First-principles data

1. Mg7Zn2Al2 (space group C2/m), (010) surface, 8.2 Å film: r2SCAN-L (remark: doubtful) density of states within about 0.2 eV of the Fermi level 0.417 states/eV per atom
2. tetragonal Ni3Ga2Al (space group P4/mmm, #123), (110) facet, 4.0 Å film: r2SCAN+rVV10 (remark: doubtful) density of states within about 0.2 eV of the Fermi level 0.613 states/eV per atom
3. Ba2Sr2Zn (space group I4/mmm), (110) surface, 8.7 Å film: GGA-PBEsol density of states within about 0.2 eV of the Fermi level 1.365 states/eV per atom
4. trigonal Hf4CN3 (space group P-3m1, #164): rev-vdW-DF2 density of states within about 0.2 eV of the Fermi level 0.239 states/eV per atom
5. Nb6PtGa (space group I4/mmm), (100) surface, 11.9 Å film: GGA-PBEsol density of states within about 0.2 eV of the Fermi level 1.028 states/eV per atom
6. La3B2N4 (space group Immm), (100) surface, 7.2 Å film: GGA-PBEsol density of states within about 0.2 eV of the Fermi level 0.353 states/eV per atom
7. W2RuNi (space group I4/mmm), (100) surface, 5.7 Å film: GGA-PBEsol density of states within about 0.2 eV of the Fermi level 1.002 states/eV per atom
8. orthorhombic Ca2Cu2Ga (space group Immm, #71), (100) facet, 8.5 Å film: r2SCAN+D3(BJ)-ATM (remark: doubtful) density of states within about 0.2 eV of the Fermi level 0.439 states/eV per atom
9. orthorhombic Zr3Fe (space group Cmcm, #63), (100) facet, 4.9 Å film: r²SCAN density of states within about 0.2 eV of the Fermi level 0.815 states/eV per atom, spin polarisation near the Fermi level -40.60 %, largest spin moment on one atom 2.514 μB
10. tetragonal LaAgCuGe2 (space group I-4m2, #119), (100) facet, 8.5 Å film: r²SCAN density of states within about 0.2 eV of the Fermi level 0.474 states/eV per atom
11. hexagonal Ca2PdAl3 (space group P63/mmc, #194), (10-10) facet, 14.5 Å film: vdW-DF3-opt2 (remark: doubtful) density of states within about 0.2 eV of the Fermi level 0.436 states/eV per atom
12. Mg5Ag4Zn (space group P4/mmm), (101) surface, 9.8 Å film: MGGAC density of states within about 0.2 eV of the Fermi level 0.381 states/eV per atom
13. Y6AuSe5 (space group C2/m), (010) surface, 12.1 Å film: r²SCAN density of states within about 0.2 eV of the Fermi level 0.410 states/eV per atom
14. orthorhombic Mg2ScSn3 (space group Cmmm, #65), (100) facet, 4.5 Å film: DFT-LDA (remark: doubtful) density of states within about 0.2 eV of the Fermi level 0.789 states/eV per atom
15. orthorhombic Cr2NiB2 (space group Immm, #71), (100) facet, 10.6 Å film: GGA-PBEsol density of states within about 0.2 eV of the Fermi level 0.743 states/eV per atom
16. rhombohedral Ni2Cu4Al (space group R3m, #160), (11-20) facet, 5.1 Å film: r²SCAN density of states within about 0.2 eV of the Fermi level 0.588 states/eV per atom, spin polarisation near the Fermi level -26.14 %, largest spin moment on one atom 0.819 μB
17. rhombohedral Ba2Pt6GaAs (space group R-3m, #166), (11-20) facet, 13.4 Å film: HSE density of states within about 0.2 eV of the Fermi level 0.317 states/eV per atom
18. rhombohedral CoPdGe2Si2 (space group R3m, #160), (11-20) facet, 7.9 Å film: SG4 density of states within about 0.2 eV of the Fermi level 0.485 states/eV per atom
19. Sc2RhZn (space group Fm-3m), (110) surface, 6.9 Å film: r²SCAN density of states within about 0.2 eV of the Fermi level 0.740 states/eV per atom
20. tetragonal MgScNi (space group P4/mmm, #123), (110) facet, 9.0 Å film: r²SCAN density of states within about 0.2 eV of the Fermi level 0.670 states/eV per atom
21. AgGeSeS2 (space group C2/m), sheet, 2 layers: r2SCAN+D3(BJ) density of states within about 0.2 eV of the Fermi level 0.596 states/eV per atom
22. monoclinic Zr2NiCu (space group P21/m, #11): BLYP density of states within about 0.2 eV of the Fermi level 0.865 states/eV per atom
23. orthorhombic PdIrTe3 (space group Cmc21, #36), (110) facet, 8.0 Å film: BEEF-vdW density of states within about 0.2 eV of the Fermi level 0.608 states/eV per atom
24. rhombohedral Ti3Nb2Al2 (space group R-3m, #166): r²SCAN density of states within about 0.2 eV of the Fermi level 1.112 states/eV per atom